Simulation summary

At the DFT (PBEsol) level, aluminum-site silicon (site 2 of 2) in gallium aluminum nitride GaAlN2 (P3m1, no. 156) (1-in-8 doping, with +1.6% equibiaxial strain parallel to (0001)) shows a lattice parameter along the a axis of 3.197 Å, a lattice constant c of 10.12 Å, an average bond length at the dopant site (4 nearest neighbors) of 1.809 Å and a ΔV/V (per-atom volumes) of 0.204 %.
At the DFT (PBE) level, the barium lead titanium oxide BaPbTi2O6 (I4mm, no. 107) (remark: doubtful: it relaxed to a cell whose proportions differ from the given one's by over 8%) shows a mean atomic volume of 14.0 Å³ per atom.